Computed values

We ran r²SCAN on a Rh dopant on a Li site in ferroelectric LiTaO<sub>3</sub> and found that its Bader charge of the Rh atom (defect charge +5) is 1.95 e, its Bader charge of the Rh atom (defect charge +4) is 1.83 e, its Bader charge of the Rh atom (defect charge +3) is 1.64 e, its Bader charge of the Rh atom (defect charge +2) is 1.36 e, its Bader charge of the Rh atom (defect charge 0) is 0.75 e and its Bader charge of the Rh atom (defect charge -2) is 0.02 e. When Rh on La's site in rhombohedral LaAlO3 (R-3c) is calculated with r²SCAN, the Bader charge of the Rh atom (defect charge +2) is 1.64 e, the Bader charge of the Rh atom (defect charge 0) is 1.25 e, the Bader charge of the Rh atom (defect charge -1) is 0.95 e, the Bader charge of the Rh atom (defect charge -2) is 0.66 e and the Bader charge of the Rh atom (defect charge -3) is 0.20 e.